Co(CH2CCH2) adsorbed on Co(0001) by r²SCAN+rVV10//rev-vdW-DF2 (remark: the same calculation in rev-vdW-DF2 missed its lab check) → E_f [reference phases: Co(s), CH4(g), H2(g)] 3.75 eV
CH3CCH2 on Ni/Si-terminated NiSi(111) by rev-vdW-DF2 (remark: this method missed its lab check) → formation energy (reference species: CH4(g), H2(g)) 1.35 eV
Mo(C2H5)Cl3 on Mo(110) by rev-vdW-DF2 (remark: this method missed its lab check; a bond is so stretched that an adsorbate may be little more than its pieces) → formation energy referenced to solid Mo and gas-phase CH4, HCl and H2 -3.66 eV
CH3C(CH2)(O)C(CH2)CH2 on Ru(10-11) by r²SCAN+rVV10//rev-vdW-DF2 (remark: the same calculation in rev-vdW-DF2 missed its lab check) → formation energy E_f with respect to gaseous CH4, H2O and H2 4.02 eV